First-principles data

Calculations on the (010) surface of La2Co2Ge2N in C2/m (7.9 Å film) with r2SCAN yield a mean distance to the nearest neighbour of 2.134 Å, a distance between the film's outermost nuclei of 6.115 Å and a shortest distance between two atoms of 1.709 Å.

With HSE06, we obtain for AuSi7C8 in P1 (middle pair) a computed widest gap near the Fermi level of 1.885 eV and a computed gap between filled and empty levels of 0.000 eV.

With LDA, we obtain for Mo$_{8}$Cr in I4/mmm a computed band gap of 0.00 eV.

With HSE06, we obtain for Cs$_{4}$HgP$_{2}$ in R$\bar{3}$m a computed smallest direct gap of 1.632 eV.

Calculations on a substitutional Ga impurity at the Zn site (site 2 of 4) in BeZn$_{7}$Te$_{8}$ in Amm2 (1 in 14) with HSE06 yield a substitution energy of 1.33 eV.

Calculations on neutral antisite Se on the Te sublattice (site 2 of 3) in Fe$_{2}$Te$_{3}$Se in Pm (24-atom cell, from the pure elements) with HSE06 yield a formation energy of -0.31 eV.

Calculations on 4Hb-tantalum disulphide with r2SCAN+SOC yield a density of states within about 0.4 eV of the Fermi level of 0.500 states/eV per atom.

With SG4, we obtain for a CuSn$_{2}$(100) slab in Pnma (5.3 Å film) a computed band gap of 0.00 eV.